Computed values

At the PBE+U+D3 level, MnAlSb2O6 (space group #1) shows a wavenumber of the strongest IR band of 525 cm^-1, a band strength A of the most intense infrared absorption of 2534 km/mol per formula unit, a summed intensity of all IR-active modes per unit volume of 56.23 km/mol per Å³, a fraction of the total IR intensity in the strongest line of 31 % and a frequency of the highest optical mode at q = 0 neglecting LO–TO splitting of 714 cm^-1.